First-principles data

According to LAK on r2SCAN geometries, an O atom (bonded to 1 In, 1 Ga and 1 Zn; 2.71 Å from the defect) at an O vacancy holding two H (charge 0; as two H on metals; the missing O was bonded to 1 In, 1 Ga and 1 Zn; nearest metals Ga at 1.9 Å, Zn at 2.3 Å, In at 2.5 Å, Ga at 2.8 Å and Ga at 3.1 Å) in glassy InGaZnO4 (remark: such values missed their lab check; a learned potential made the glass; includes a lasting rearrangement of the glass) has a ¹⁷O quadrupole coupling C_Q (eQV_zz/h) of 5.62 MHz.